{"formula": "beta-carborundum", "case": "interstitial Li (Li_i)", "xc": "a hydrogen-like model (on r2SCAN's band mass)", "remark": "a hydrogen-like estimate", "defect's donor level by DD-RSH-CAM, below the conduction-band bottom [eV]": 0.04, "defect's deepest level by DD-RSH-CAM, from the nearer band edge [eV]": 0.04}